With r²SCAN, we obtain for tungsten in an interstitial position in ferroelectric orthorhombic HfO$_2$ a Bader charge of the W atom (defect charge 0) of 0.94 e.